Computed values

A substitutional strontium impurity at the hafnium site paired with a substitutional sulfur impurity at the oxygen site in monoclinic HfO$_2$ (P2$_1$/c) (charge +1, spin 1/2, on the O site with 3 Hf at a mean 2.08 Å, about C1 symmetry, nucleus: S with 2 O at 1.66 to 2.03 Å, 3 Hf at 2.49 to 3.31 Å and 1 Sr at 2.74 Å, part of the defect and with the most spin) was studied in PBEsol on HSE06 geometries (remark: this charge is never the stable one; the isotropic part lacks core polarization), where its isotropic ³³S hyperfine constant equals 186 MHz and its b(³³S) [A∥ = a + 2b] equals 45.6 MHz.